Formula, System, Theory, Remark, Result
amorphous InGaZnO4 (a-InGaZnO4), "Ga atom (bonded to 4 O; 3.41 Å from the defect) at interstitial H (charge -1; as H on metal; nearest metals In at 1.9 Å, In at 2.0 Å, Ga at 3.2 Å, Ga at 3.3 Å and Ga at 3.4 Å)", LAK on r2SCAN geometries, such values missed their lab check; a learned potential made the glass; usually not the lowest form at this charge; includes a lasting rearrangement of the glass, quadrupole coupling C_Q of ⁷¹Ga 22.9 MHz
amorphous In-Ga-Zn oxide (In:Ga:Zn = 2:2:1), "Ga atom (bonded to 4 O at 1.83 to 1.89 Å), defect-free, quenched sample 1", r2SCAN with semicore states, such values missed their lab check; a learned potential made the glass, quadrupole coupling C_Q of ⁷¹Ga -7.9 MHz
amorphous In-Ga-Zn oxide (In:Ga:Zn = 2:1:2), "Ga atom (bonded to 4 O and 1 H; to 4 O without the defect; 1.76 Å from the defect) at interstitial H (charge -1; as H on metal; nearest metals Ga at 1.7 Å, Ga at 1.8 Å, In at 2.7 Å, Zn at 3.0 Å and Ga at 3.3 Å)", DFT-r2SCAN, "such values missed their lab check; a learned potential made the glass; usually not the lowest form at this charge; the sign means little, as η is near 1", quadrupole coupling C_Q of ⁷¹Ga -12.9 MHz; field-gradient asymmetry η 0.99
a-GaZnO (Ga:Zn = 5:1), "Ga atom (bonded to 4 O at 1.83 to 1.89 Å), defect-free, quenched sample 2", DFT-r2SCAN, such values missed their lab check; a learned potential made the glass, quadrupole coupling C_Q of ⁷¹Ga 12.3 MHz; field-gradient asymmetry η 0.20
a-InGaO (In:Ga = 3:1), "Ga atom (bonded to 5 O; 2.51 Å from the defect) at interstitial H (charge -1; as a hydroxyl; nearest metals Ga at 2.4 Å, Ga at 2.5 Å, In at 2.7 Å, Ga at 2.8 Å and In at 3.0 Å)", LAK on r2SCAN geometries, "such values missed their lab check; a learned potential made the glass; it may ionize in a larger cell; metals trap two of the electrons, and in HSE06 such forms are almost never as stable as charge +1; includes a lasting rearrangement of the glass", quadrupole coupling C_Q of ⁷¹Ga 20.3 MHz
amorphous indium gallium zinc oxide with an atomic ratio of In:Ga:Zn = 3:1:2, "Ga atom (neighbours O at 1.83, 1.84, 1.84 and 1.91 Å; nearest metal Zn at 3.03 Å; 2.52 Å from the defect) at interstitial H (charge +1; as a hydroxyl; nearest metals Zn at 2.2 Å, Ga at 2.5 Å, Ga at 2.8 Å, Zn at 2.8 Å and In at 3.0 Å)", LAK on r2SCAN geometries, such values missed their lab check; a learned potential made the glass, quadrupole coupling C_Q of ⁷¹Ga -15.0 MHz; field-gradient asymmetry η 0.80
a-GaZnO (Ga:Zn = 2:1), "Ga atom (bonded to 4 O; 3.38 Å from the defect) at an O vacancy (charge +2; the missing O was bonded to 2 Ga and 2 Zn; nearest metals Ga at 1.8 Å, Zn at 2.3 Å, Zn at 2.6 Å, Ga at 2.6 Å and Zn at 3.0 Å)", DFT-r2SCAN, such values missed their lab check; a learned potential made the glass; includes a lasting rearrangement of the glass, quadrupole coupling C_Q of ⁷¹Ga -7.4 MHz; field-gradient asymmetry η 0.85
amorphous indium gallium zinc oxide with an atomic ratio of In:Ga:Zn = 1:1:2, "Ga atom (bonded to 4 O; 2.59 Å from the defect) at interstitial H (charge -1; as a hydroxyl; nearest metals Zn at 2.6 Å, Zn at 2.6 Å, Ga at 2.6 Å, Ga at 2.6 Å and In at 2.9 Å)", DFT-r2SCAN, "such values missed their lab check; a learned potential made the glass; metals trap two of the electrons, and in HSE06 such forms are almost never as stable as charge +1; includes a lasting rearrangement of the glass", quadrupole coupling C_Q of ⁷¹Ga 18.3 MHz; field-gradient asymmetry η 0.65
amorphous In-Ga oxide (In:Ga = 1:2), "Ga atom (neighbours O at 1.81, 1.84, 1.93 and 2.15 Å; H at 1.72 Å; nearest metal Ga at 2.80 Å; 1.72 Å from the defect) at an O vacancy holding two H (charge +2; as one H on metal and a hydroxyl; the missing O was bonded to 4 Ga; nearest metals Ga at 1.8 Å, Ga at 2.0 Å, Ga at 2.2 Å, Ga at 2.2 Å and Ga at 3.3 Å)", LAK on r2SCAN geometries, such values missed their lab check; a learned potential made the glass, quadrupole coupling C_Q of ⁷¹Ga -26.0 MHz; field-gradient asymmetry η 0.53
amorphous indium gallium zinc oxide with an atomic ratio of In:Ga:Zn = 2:3:1, "Ga atom (bonded to 5 O at 1.85 to 2.19 Å), defect-free, quenched sample 2", DFT-r2SCAN, such values missed their lab check; a learned potential made the glass, quadrupole coupling C_Q of ⁷¹Ga 7.9 MHz; field-gradient asymmetry η 0.35
amorphous Ga2O3 (a-Ga2O3), "Ga atom (bonded to 4 O; 2.84 Å from the defect) at an O vacancy holding two H (charge +2; as one H on metal and a hydroxyl; the missing O was bonded to 4 Ga; nearest metals Ga at 1.8 Å, Ga at 2.1 Å, Ga at 2.2 Å, Ga at 2.4 Å and Ga at 3.3 Å)", DFT-r2SCAN, such values missed their lab check; a learned potential made the glass, quadrupole coupling C_Q of ⁷¹Ga -18.3 MHz; field-gradient asymmetry η 0.65
amorphous indium gallium zinc oxide with an atomic ratio of In:Ga:Zn = 1:4:1, "Ga atom (bonded to 4 O at 1.80 to 1.86 Å), defect-free, quenched sample 1", r2SCAN with semicore states, such values missed their lab check; a learned potential made the glass, quadrupole coupling C_Q of ⁷¹Ga 12.7 MHz
amorphous In-Ga-Zn oxide (In:Ga:Zn = 2:1:1), "Ga atom (bonded to 4 O; 3.01 Å from the defect) at an O vacancy holding two H (charge +2; as one H on metal and a hydroxyl; the missing O was bonded to 1 In, 1 Ga and 2 Zn; nearest metals In at 1.8 Å, Zn at 2.0 Å, Zn at 2.2 Å, Ga at 2.4 Å and Zn at 3.6 Å)", HSE06 on r2SCAN geometries, "such values missed their lab check; a learned potential made the glass; the sign means little, as η is near 1", quadrupole coupling C_Q of ⁷¹Ga -9.3 MHz
amorphous indium gallium zinc oxide with an atomic ratio of In:Ga:Zn = 1:1:4, "Ga atom (neighbours O at 1.79, 1.82 and 1.87 Å; H at 1.77 Å; nearest metal In at 3.18 Å; 1.77 Å from the defect) at an O vacancy holding two H (charge +2; as one H on metal and a hydroxyl; the missing O was bonded to 2 Ga and 1 Zn; nearest metals Ga at 1.8 Å, Zn at 1.9 Å, Ga at 2.0 Å, Ga at 3.2 Å and Ga at 3.4 Å)", LAK on r2SCAN geometries, such values missed their lab check; a learned potential made the glass, quadrupole coupling C_Q of ⁷¹Ga 22.7 MHz; field-gradient asymmetry η 0.68
a-GaZnO (Ga:Zn = 1:2), "Ga atom (neighbours O at 1.83, 1.84 and 1.84 Å; H at 1.68 Å; nearest metal Zn at 3.01 Å; 1.68 Å from the defect) at an O vacancy holding one H (charge -1; as H on metal; the missing O was bonded to 2 Ga and 1 Zn; nearest metals Zn at 1.6 Å, Ga at 1.8 Å, Zn at 3.0 Å, Ga at 3.2 Å and Zn at 3.3 Å)", LAK on r2SCAN geometries, "such values missed their lab check; a learned potential made the glass; metals trap two of the electrons, and in HSE06 such forms are almost never as stable as charge +1", quadrupole coupling C_Q of ⁷¹Ga 14.3 MHz; field-gradient asymmetry η 0.39
amorphous indium gallium zinc oxide with an atomic ratio of In:Ga:Zn = 1:3:6, "Ga atom (bonded to 4 O; 3.74 Å from the defect) at an O vacancy (charge +2; the missing O was bonded to 1 Ga and 2 Zn; nearest metals Ga at 1.8 Å, Zn at 2.6 Å, Zn at 3.0 Å, Zn at 3.3 Å and Zn at 3.5 Å)", LAK on r2SCAN geometries, "such values missed their lab check; a learned potential made the glass; includes a lasting rearrangement of the glass; the sign means little, as η is near 1", quadrupole coupling C_Q of ⁷¹Ga 13.9 MHz